First-principles data

## Ba2ZrTiO6 (Pmm2), at 2 GPa
rigid-ion Morse (force field) results
remark: doubtful
volume per atom: 13.7 Å³/atom